DFT results

* clean RuAl(110), surface Ru atom (bonded to 6 Al and 4 Ru, and to C and Ga of the adsorbate; 0.2 Å above the adsorbate-free surface's top heavy atom; one of 2 alike) beside intact adsorbed GaMe3, areal coverage of 1.00 per square nanometer: r2SCAN+rVV10 (remark: at best metastable, as a reacted form is lower) shortest Ru-Al bond distance 2.56 Å, largest bond length d(Ru–Al) 2.67 Å, min. Ru-Ru bond distance 2.91 Å, longest Ru–Ru bond length 3.10 Å, ruthenium–carbon bond distance to the adsorbate 2.57 Å, ruthenium–gallium bond distance to the adsorbate 2.63 Å